Q: What does DFT (r2SCAN) give for orthorhombic CuIn (Cmcm)?
A: The plasma frequency is 8.53 eV, the rms Fermi velocity is 12.5 ×10⁵ m/s, the resistivity times mean free path is 8.75 ×10⁻¹⁶ Ω m², the lowest plasma frequency is 8.05 eV, the highest plasma frequency is 8.82 eV and the resistivity times mean free path along best axis is 8.13 ×10⁻¹⁶ Ω m².

Q: What does DFT (r2SCAN) give for rhombohedral LaFe12B6 (R-3m)?
A: The plasma frequency is 2.94 eV, the rms Fermi velocity is 2.36 ×10⁵ m/s, the resistivity times mean free path is 16.3 ×10⁻¹⁶ Ω m², the lowest plasma frequency is 2.80 eV, the highest plasma frequency is 3.20 eV and the resistivity times mean free path along best axis is 12.7 ×10⁻¹⁶ Ω m².

Q: What does DFT (r2SCAN) give for monoclinic Sc2NbC2 (C2/c)?
A: The unscreened plasma energy of free electrons is 2.75 eV, the least unscreened plasma energy over polarisations is 2.21 eV, the lowest plasmon is 15.99 eV, the sunlight absorbed by an opaque piece is 55 %, the daylight through a 10 nm film is 41 % and the width of hyperbolic range is 0.00 eV.

Q: What does r²SCAN shifted to the HSE06 gap give for monoclinic NH4AlBP2O8(OH) (P21/c)?
A: The refractive index at 589 nm (along b) is 1.56, the refractive index at 589 nm (at 36° from a) is 1.56 and the refractive index at 589 nm (at 21° from c) is 1.57.

Task: estimate the DFT (r2SCAN) result for hexagonal Ta3VS6 (P6322).
Answer: elastic constant (C11) 234 GPa, elastic constant (C12) 58.1 GPa, elastic constant (C13) 45.5 GPa, elastic constant (C33) 165 GPa and elastic constant (C44) 75.0 GPa

Q: What does DFT (r2SCAN) give for rhombohedral Na3Li3ZnF8 (R-3m)?
A: The electron density of states mass is 0.64 m_e, the effective density of conduction states at 300 K is 1.3e+19 per cm³, the distance to the next conduction band is 3.72 eV, the hole mass is 8.2 m_e, the hole density of states mass is 23 m_e and the effective density of valence states at 300 K is 2.8e+21 per cm³.

Q: What does hybrid DFT (HSE06) give for triclinic C26H32N4NiO4P2S4 (P-1)?
A: The theoretical band gap is 3.70 eV.

Task: estimate the DFT (r2SCAN) result for Sc2Pd2Au (C2/c).
Answer: plasma frequency 3.24 eV, rms Fermi velocity 3.81 ×10⁵ m/s, resistivity times mean free path 19.0 ×10⁻¹⁶ Ω m², lowest plasma frequency 2.39 eV, highest plasma frequency 3.66 eV and resistivity times mean free path along best axis 15.4 ×10⁻¹⁶ Ω m²

Q: What does r²SCAN+rVV10 give for orthorhombic BaAuAs2 (Cmcm)?
A: The mean Bader charge (Ba) is 1.34 e, the mean Bader charge (Au) is -0.48 e and the mean Bader charge (As) is -0.43 e.

Task: estimate the DFT (r2SCAN) result for tetragonal Sr2ZnIn (P4/mmm).
Answer: width of hyperbolic range 0.00 eV and mean interband ε2 from 800 to 2500 nm 28

Q: What does DFT (r2SCAN) give for cubic Ba4CuSb3O12 (Im-3m)?
A: The wavelength (dip in reflectance) is 630 nm and the reflectance (dip in reflectance) is 10 %.

Task: estimate the DFT (r2SCAN) result for tetragonal NbZnGaAl (I-4m2).
Answer: mean Bader charge (Nb) 0.54 e, mean Bader charge (Zn) -0.62 e, mean Bader charge (Ga) -0.55 e and mean Bader charge (Al) 0.62 e